First-principles data

According to r²SCAN, NbMg14Y [Amm2] has a largest local spin moment inside an integration sphere of 1.76 μB.